Simulation summary

Zr4C2TeSe [No. 187] was studied in HSE06, where its mean density of states in a window of roughly ±0.2 eV centred on EF equals 0.183 states/eV per atom.

alpha-tin monosulfide [No. 62] ([010] axis strained uniaxially by -0.75%) was studied in r²SCAN, where its total energy per atom referenced to zero strain equals 0.211 meV atom⁻¹ and its σ (uniaxial, tension positive) equals -0.339 GPa.